DFT results

compound  symmetry  case  lab value  method  remark  calculated band gap [eV]
tetragonal ordered Ba0.5Sr0.5La2ZnO5  No. 97  -  -  HSE  -  4.74
Ag2Sc2S3Se  C2  -1% biaxial strain in the (001) plane  -  r2SCAN+D3(BJ)-ATM+SOC  -  1.94
triclinic PdSiS4  No. 2  -  -  rVV10  -  0.44
Nb6MoZn  I4/mmm  -  -  r2SCAN+SOC  -  0.00
tetragonal Ga3Rh4Ge  No. 123  -  -  HSE  -  0.00
Y2BiO2  I4/mmm  -2.4% biaxial strain in the (100) plane  unstrained Y2BiO2 (I4/mmm): band gap = 0 eV (a metal, no gap)  r²SCAN  -  0.00
cubic Ra3BaF8  No. 221  -  -  TASK  -  9.40
monoclinic ordered Ge1.5Si1.5C  No. 8  -  -  r²SCAN  -  0.00
tetragonal ordered GaSb0.5P0.5  No. 115  -  -  HSE  -  0.81
tetragonal AlHg2CuSe4  No. 121  -  -  TPSSh  -  0.60
Ba2SrCdS4  P2/m  -  -  MS-B86bl  -  2.17
CdBeSeTe  P3m1  -  -  HSE  -  1.29
SrCaAuSb  F-43m  -  -  DFT-LDA  -  0.34
rhombohedral RhSrF6  No. 148  -  -  HSE  doubtful: it relaxed to a cell whose proportions differ from the given one's by over 8%  2.30
tetragonal ZnVNb2  No. 123  -  -  optB88-vdW  -  0.00
Ca2SSe  R-3m  +0.75% biaxial strain in the (0001) plane  -  GGA-PBEsol  -  1.97